Simulation summary

atomic H on the stepped Ru(10-15) surface, H areal density 1.0 nm⁻², minimum-energy site by rev-vdW-DF2 => frequency ν of the softest of the three localized H modes with the host held fixed 352 1/cm, H vib. freq. (fixed host, 2nd highest of 3 modes) 1054 1/cm, H vib. freq. (fixed host, max. of 3 modes) 1298 1/cm
adatom of hydrogen on the (110)-oriented molybdenum surface, H areal density 1.8 nm⁻², minimum-energy site by rev-vdW-DF2 => frequency ν of the softest of the three localized H modes with the host held fixed 813 1/cm, H vib. freq. (fixed host, 2nd highest of 3 modes) 816 1/cm, H vib. freq. (fixed host, max. of 3 modes) 1115 1/cm
interstitial hydrogen just below the silicon-terminated (011) surface of IrSi, axes b < a < c, the most weakly bound atom of an adsorbed layer of 10.2 H atoms/nm² (8 per cell), with the others left on the surface, most stable site up to 2.15 Å deep by rev-vdW-DF2 => frequency ν of the softest of the three localized H modes with the host held fixed 606 1/cm, H vib. freq. (fixed host, 2nd highest of 3 modes) 903 1/cm, H vib. freq. (fixed host, max. of 3 modes) 1030 1/cm